Crystal & Space group & Theory & Result \\
\hline
intermetallic AgAuBi & #129 & r²SCAN & L* value 88; CIELAB a* 1; CIELAB b* 1; CIELAB chroma 2 \\
C$_{14}$H$_{15}$Cl$_2$NS & #2 & HSE06 & calculated band gap 4.39 eV \\